| compound | system | theory | unit cell dimension a [Å] | unit cell dimension c [Å] | average distance from the dopant site to its 4 nearest neighbors [Å] | relative change in mean atomic volume [%] |
|---|---|---|---|---|---|---|
| stannite Cu₂HgSnTe₄ | Pb substitutional on Cu (PbCu), 10% Pb | DFT-r2SCAN | 6.334 | 12.50 | 3.109 | 3.564 |